DFT results

Q: What does PBEsol on r2SCAN+rVV10 geometries give for a free-standing (112) film of 8 cation layers cut from tetragonal (P42/nmc) ZrO2 (indexed on a 3.6 × 3.6 × 5.2 Å cell, with 1 HF taken up on each face per 37 Å² cell) (remark: not checked against measurements; it may have no barrier to the lower form; sensitive to the arrangement of H; only metastable)?
A: The absolute vacuum-level difference between the two surfaces is 0.00 eV.

Task: estimate the r2SCAN+rVV10 result for a free-standing (110) film of 8 cation layers cut from polar orthorhombic (Pca21) HfO2 (polar axis c, with 5 H2O taken up on each face per 36 Å² cell) (remark: not checked against measurements; some molecules are loosely bound and turn easily; sensitive to the arrangement of H).
Answer: absolute vacuum-level difference between the two surfaces 0.20 eV and change in ionization potential relative to the bare film (from the bulk VBM, averaged over both surfaces) -0.42 eV

Task: estimate the PBEsol on r2SCAN+rVV10 geometries result for a free-standing (100) film of 6 cation layers cut from antipolar orthorhombic (Pbca) Hf0.5Zr0.5O2 (indexed on a 10.0 × 5.2 × 5.1 Å cell, Hf and Zr in alternate planes, with 1 × (O replaced by NH) on each face per 27 Å² cell) (remark: not checked against measurements; sensitive to the arrangement of H).
Answer: absolute vacuum-level difference between the two surfaces 0.00 eV